Compound; Case; Method; Remark; ΔG(lower → upper point) at T = 25 °C using the barrier-determining pair from ωB97M-V [kJ/mol]
the aqueous cleavage of the Sn-N bond of SnF3-NHSn(OH)3 (a cluster model of the oxidised surface of a nitride of Sn) by HF with H3O⁺; 3 further explicit waters, etchant at 1 mol/L, its parts already together, a path on which the metal first binds the new group; B3LYP-D4/C-PCM; "this method missed its lab check; the metal has fewer neighbors than in many solids, so may react far more easily than its film; the metal may hold too few waters; ωB97M-V's barriers on metals are below measured ones; forms with a further bridge, which can be much lower, were left out"; 102.4
the aqueous cleavage of the Ti-O bond of Ti(OH)2F-OTi(OH)3 (a cluster model of TiO2) by HF; 3 further explicit waters, etchant at 1 mol/L, a path on which the metal first binds the new group; B3LYP-D4/C-PCM; "this method missed its lab check; the metal has fewer neighbors than in many solids, so may react far more easily than its film; the metal may hold too few waters; ωB97M-V's barriers on metals are below measured ones; forms with a further bridge, which can be much lower, were left out"; 37.1
neutral aqueous hydrolysis of TaO(OH)₂–OTaO(OH)₂ (a cluster mimicking Ta₂O₅) at the Ta–O bond; 3 further explicit waters, in pure water, hydrolysis; B3LYP-D4/C-PCM; "this method missed its lab check; the metal has fewer neighbors than in many solids, so may react far more easily than its film; the metal may hold too few waters; ωB97M-V's barriers on metals are below measured ones; forms with a further bridge, which can be much lower, were left out"; 54.2
Si–Si bond cleavage in the silicon cluster model Si(SiH₃)₃-SiH₃ by OH⁻ in the presence of N(CH₃)₄⁺ in aqueous solution; 3 further explicit waters, etchant at 1 mol/L, its parts already together, associative path; B3LYP-D4/C-PCM; this method missed its lab check; 86.3
HF₂⁻-induced Ge–Ge cleavage of Ge(GeH₃)(OH)F-GeH₃ in water (cluster model for Ge); 3 further explicit waters, etchant at 1 mol/L, associative path; B3LYP-D4/C-PCM; "this method missed its lab check; ωB97M-V's barriers for Ge and SiGe are far above those from measured etch rates"; 138.9
H₃O⁺-mediated hydrolytic cleavage of the Si-O linkage in Si(OH)₃-OSi(CH₃)₃, a cluster model for a silylated oxide or low-k dielectric film, in water; 3 further explicit waters, etchant at 1 mol/L, associative path; B3LYP-D4/C-PCM; "this method missed its lab check; probably too high, as the hydronium must stay beside the bond"; 98.1
cleavage by aqueous HF of the Hf–N bond in a Hf(OH)₃-NH₂ cluster modeling the oxidized surface of hafnium nitride; 3 further explicit waters, etchant at 1 mol/L, a path on which the metal first binds the new group; B3LYP-D4/C-PCM; "this method missed its lab check; the metal has fewer neighbors than in many solids, so may react far more easily than its film; the metal may hold too few waters; ωB97M-V's barriers on metals are below measured ones"; 65.4
aqueous cleavage of the Si-H bond of Si-H at a corner of a ten-atom cage cut from silicon and capped with H, as on a (111) face (a cluster model of silicon) by NH2O⁻; 3 further explicit waters, etchant at 1 mol/L, associative path; B3LYP-D4/C-PCM; this method missed its lab check; 116.7